First-principles data

crystal  symmetry  case  functional  remark  result
LaCu4In  F-43m  -1% biaxial strain in the (001) plane  PET-OMat-S (machine-learned potential)  -  strain energy per atom 1.145 meV/atom; average of the two in-plane principal stresses (tension taken as positive) -1.083 GPa
Li$_2$HgSiS$_2$Se$_2$  Fmm2  -  LDA  doubtful  hole effective mass (harmonic mean over directions) 0.949 mₑ